{"compound": "RbPHSe3", "space_group": "#12", "method": "r²SCAN+rVV10", "mean electron effective mass [m_e]": 0.41}
{"compound": "PbMnO3", "space_group": "C2/c", "method": "r²SCAN+U", "mean electron effective mass [m_e]": 6.60}
{"compound": "Ba10YBi9O30", "space_group": "#2", "method": "r2SCAN meta-GGA", "mean electron effective mass [m_e]": 0.74}
{"compound": "BaSrAuP", "space_group": "#216", "method": "r²SCAN+rVV10", "mean electron effective mass [m_e]": 0.18}
{"compound": "C14H16N2O2S", "space_group": "#2", "method": "r²SCAN+rVV10", "mean electron effective mass [m_e]": 5.70}
{"compound": "Cs4Sn2Te7", "space_group": "#15", "method": "r²SCAN+rVV10", "mean electron effective mass [m_e]": 1.00}
{"compound": "C8H20N6S2", "space_group": "Cc", "method": "r²SCAN+rVV10", "mean electron effective mass [m_e]": 4.20}
{"compound": "BaCo2Sn2O7", "space_group": "C2/m", "method": "r²SCAN+U", "mean electron effective mass [m_e]": 0.30}